Computed values

Formula; Case; Theory; Remark; Result
an isolated pair of neutral S and Hf atoms; lowest electronic state found, spin-unrestricted; scalar-relativistic CCSD(T); unlike r2SCAN's; "difference between the numbers of majority- and minority-spin electrons at 0.9 Å 0.00; difference between the numbers of majority- and minority-spin electrons at 1.2 Å 2"
Pca2₁ Hf₀.₅Zr₀.₅O₂ with Lu on 12.5% and Nb on 12.5% of the cation sites; unstressed, one Hf₁₂Zr₁₂Lu₄Nb₄O₆₄ SQS, uniform polarization inversion, polar → tetragonal → reversed polar; DFT (LDA); "the same calculation in r2SCAN+rVV10 missed its lab check; real films switch at far lower fields"; "intrinsic Ec from the steepest slope of the path (forward) 11.8 MV/cm; homogeneous-switching coercive field from the path's steepest slope, backward 12.6 MV/cm"